DFT results

Mo6CoMn2Ni3 [P4mm] by PET-OMat-S (machine-learned potential) -> elastic stiffness coefficient c<sub>44</sub> 90.69 GPa, Poisson's ratio (Voigt–Reuss–Hill average) 0.374, speed of sound (longitudinal, polycrystalline) 5.439 km s⁻¹, transverse acoustic velocity v<sub>T</sub> in polycrystalline form 2.438 km s⁻¹, Debye temperature (elastic) 345.2 K
Sc<sub>4</sub>CSeS<sub>2</sub> [Imma, #74], ordered, space group Imma, 62% unlike pairs by r²SCAN -> mean density of states in a window of roughly ±0.4 eV centred on E<sub>F</sub> 0.330 states/eV per atom, energy difference ΔE with respect to the Cmmm ordered configuration 71.76 meV atom⁻¹
CdPd<sub>7</sub> [Fm-3m, #225] by GFN1-xTB (tight binding) -> V/N 15.9 Å³ per atom
Cd<sub>6</sub>SSe<sub>2</sub>Te<sub>3</sub> [Pmm2, #25] by PET-OMAD-S (machine-learned potential) -> V/N 30.5 Å³ per atom
HgCdSeTe [P3m1] by PBEsol -> formation enthalpy -0.29 eV per atom
CuCaAsF [P4/nmm, #129], uniaxial [100] strain of +0.5% by r²SCAN -> V/N 16.4 Å³ per atom
HgCd<sub>3</sub>Se<sub>4</sub> [Pmm2, #25] by mBJ -> conduction-band effective mass 0.14 m_0
In<sub>4</sub>TlI<sub>5</sub> [R-3m, #166] by WC -> formation enthalpy -0.78 eV per atom
MnBaO<sub>3</sub> [P-3m1, #164] by PBEsol (remark: not the ground state) -> lowest optical phonon frequency at Γ (imaginary shown as negative) -193.7 cm-1
TiMgF<sub>6</sub> [P-31c, #163], uniaxial [0001] strain of +1.5% by r²SCAN -> theoretical bandgap 5.30 eV
NiPt<sub>2</sub>Ta<sub>3</sub> [P2<sub>1</sub>/m, #11] by PBEsol -> Debye temperature (elastic) 222.8 K
SnHf<sub>3</sub>S<sub>7</sub>Se [P3m1, #156] by HSE06+D3(BJ) -> V/N 21.4 Å³ per atom
Pt<sub>10</sub>Pd<sub>4</sub>CoFe [C2/m, #12] by PET-OMat-S (machine-learned potential) -> formation enthalpy -0.03 eV per atom
SnPbMgTe<sub>3</sub> [P3m1, #156] by r²SCAN -> elastic stiffness coefficient c<sub>13</sub> 32.86 GPa, elastic stiffness coefficient c<sub>33</sub> 70.31 GPa, elastic stiffness coefficient c<sub>44</sub> 30.85 GPa, Poisson's ratio (Voigt–Reuss–Hill average) 0.273, speed of sound (longitudinal, polycrystalline) 3.456 km s⁻¹, transverse acoustic velocity v<sub>T</sub> in polycrystalline form 1.932 km s⁻¹
InTi<sub>2</sub>Hf<sub>2</sub> [Pmmm, #47], +1% biaxial strain parallel to (001) by HLE17 -> mean density of states in a window of roughly ±0.2 eV centred on E<sub>F</sub> 1.291 states/eV per atom
Bi<sub>5</sub>SbS<sub>4</sub>Te<sub>5</sub> [P3m1, #156], -1% biaxial strain parallel to (0001) by HSE06+D3 -> theoretical bandgap 0.53 eV